First-principles data

We ran hybrid DFT (HSE06) on a vacant O site with 2 fluorine atoms introduced, located close to where amorphous Al2O3 meets the (001) face of bixbyite In2O3 (1.2 Å into the amorphous Al2O3 from interface 1) (remark: one site in one model; shallow levels aren't counted) and found that its stable charge state across the band gap of bixbyite In2O3 is 0.00 e.